Formula & Symmetry & Functional & Mean radius of the first coordination shell around the tungsten site [Å] \\
\hline
monoclinic ordered TaWS₂.₅Te₁.₅ & Cm, #8 & PBE+D3(BJ) & 2.424 \\